Simulation summary

formula & symmetry & system & theory & remark & result \\
\hline
monoclinic In3Se2S & C2/m & I-for-S substitution, 1 in 6 & r2SCAN+rVV10+SOC & doubtful: it includes the strain energy of another functional's geometry & substitution energy 1.03 eV \\
monoclinic Sr3In4Al2(010) slab & C2/m & 7.3 Å film & r2SCAN & - & work function 3.58 eV \\
trigonal BaOsTeO6 & P312 & neutral Ba self-interstitial, 27-atom cell & PBEsol & - & net spin moment of the cell 4.001 μB; largest spin moment on one atom 1.402 μB \\
SnGe6Se3Te4 & Cm & Cu substituting for Sn, 1 in 4 & SevenNet-l3i5 (machine-learned potential) & - & substitution energy 0.65 eV \\
cubic Rb2NaTlF6 & Fm-3m & neutral Tl vacancy, 40-atom cell & r2SCAN & doubtful: the cell's symmetry or starting geometry may have kept it from a lower structure & net spin moment of the cell 3 μB; largest spin moment on one atom 0.462 μB \\
Ca2CuGe2 & C2/m & (010) surface, 8.6 Å film & PBEsol & - & surface energy 1.14 J/m² \\
tetragonal VMnGa & I4mm & neutral Ga vacancy, 27-atom cell & r2SCAN+SOC & - & density of states within about 0.4 eV of the Fermi level 0.727 states/eV per atom \\
rhombohedral Ca2HgI4 & R-3m & - & r2SCAN & - & electron effective mass 0.83 electron masses \\